Simulation summary

Task: estimate the PBEsol result for 3C-SiC.
Answer: energy relative to the R3m structure 0.91 meV/atom